First-principles data

According to r2SCAN+D3(BJ)-ATM, the (1 0 0) surface of Ag$_2$InGaTe$_4$ [I$\bar{4}$2m, tetragonal] (t$_{film}$ = 12.5 Å) has an ionization potential of 4.83 eV.